DFT results

crystal  symmetry  system  functional  remark  result  lab value
Na4SiO4 (tetrasodium silicate)  Cmcm  -  r2SCAN  -  ρ_calc 2.68 g/cc; energy above the lowest-energy combination of other phases 76 meV/atom; E_coh per atom 4.46 eV per atom  Na4SiO4 (β (low temperature)): density = 2.58 g/cm³
Mn4O3F5  Imm2  -  r2SCAN  -  ρ_calc 4.40 g/cc; energy above the lowest-energy combination of other phases 36 meV/atom; E_coh per atom 4.68 eV per atom; density of states at the Fermi level 0.14 per eV per atom  -
Sr2MnTiO6 (strontium manganese titanium oxide)  Fm-3m  -  r2SCAN+U  -  E_f -3.01 eV per atom  -
RbLi2Ag2Br5 (rubidium lithium silver bromide)  C2  -  r2SCAN  -  ρ_calc 4.17 g/cc; energy above the lowest-energy combination of other phases 29 meV/atom; E_coh per atom 2.88 eV per atom  -
Cs2TlMnCl6 (cesium thallium manganese chloride)  R-3m  -  r2SCAN+U  -  largest local moment 4.31 μB; magnetization 0.00 T; magnitude of the spin polarisation P at the Fermi energy 0.0 %; ferromagnetic stabilization energy relative to the lowest competing magnetic order -32 meV per magnetic atom  -
NiAs-type IrTe  -  -  r2SCAN+rVV10  -  ρ_calc 13.25 g/cc; energy above the lowest-energy combination of other phases 329 meV/atom; E_coh per atom 4.98 eV per atom; density of states at the Fermi level 0.47 per eV per atom  -
Nb2CAs MAX phase  -  -  PBE  -  average volume per atom 14.4 Å3/atom  -
FePS3 (iron thiophosphate)  P-1  double counting: following, kelvin: 600  PBEsol+DMFT at 600 K, paramagnetic  -  paramagnetic DFT+DMFT gap 1.2 eV; largest PM-state long-lived site magnetic moment along one axis calculated with DMFT 3.8 μB; highest DMFT-calculated instantaneous local moment along the quantization axis 3.80 μB  -
Ca(OH)Cl (calcium hydroxide chloride)  P63mc  -  vdW-DF-cx  -  magnetization M 0.00 Bohr magnetons per atom  -
cubic cesium hexaiodotitanate  -  -  rev-vdW-DF2  -  ΔE_rxn for decomposition yielding solid iodine 0.79 eV per I atom  -
CrWF6 (chromium tungsten fluoride)  P312  -  r2SCAN+U  -  largest local moment 2.37 μB; magnetization 0.00 T; ferromagnetic stabilization energy relative to the lowest competing magnetic order -12 meV per magnetic atom  -
Li3MgNi2O6  C2/m  -  r2SCAN+U  -  ρ_calc 4.34 g/cc; energy above the lowest-energy combination of other phases 44 meV/atom; density of states at the Fermi level 0.27 per eV per atom  -
CuBr (copper monobromide)  Fddd  -  rev-vdW-DF2  -  calculated energy band gap 0.77 eV  CuBr (zinc blende, F-43m): band gap = 3.05 eV (298 K)
normal spinel zinc iron oxide  -  -  r2SCAN  -  E_f -1.64 eV per atom  formation enthalpy = -281.7 kcal/mol (298 K)
CsMnBr3 (caesium manganese bromide)  P63/mmc  -  PBE  -  ρ_calc 4.11 g/cc; energy above the lowest-energy combination of other phases -15 meV/atom; E_coh per atom 3.00 eV per atom  density = 4.34 g/cm³ (CsNiCl3 type, X-ray density)
EuYIF4  P4/nmm  -  r2SCAN  the magnetic order is undecided  magnetization M 1.00 Bohr magnetons per atom  -